Mn at the (20-21)[1-210] symmetric tilt grain boundary in hcp Ru (replacing Ru, 4.18 solute atoms per nm²) was studied in PBEsol + Landauer transport (remark: the same calculation in r2SCAN missed its lab check on pure metals' clean boundaries; what a magnetic solute adds depends strongly on the functional; may not be converged), where its spin-up areal resistance equals 1.22 fΩ m² and its AR_↓ equals 1.21 fΩ m².

Within r2SCAN + Landauer transport, Ni_Al substitution at the Σ3 (111)[1-10] STGB in CsCl-type RuAl (3.24 solute atoms/nm²) (remark: this method missed its lab check on pure metals' clean boundaries; may not be converged) is found to have a spin-up areal resistance of 4.25 fΩ m² and an AR_↓ of 3.78 fΩ m².